First-principles data

Mo2 Se4 Te2 W1, Bi substitutional on Se (site 2 of 4) in a sheet, on 1 of 12 sublattice sites
functional: optB86b-vdW
remark: doubtful
EA: 5.32 eV

ordered In0.25Al0.75Sb (010) surface in Cm, monoclinic, 11.1 Å thin film
functional: HSE06 hybrid DFT
EA: 4.05 eV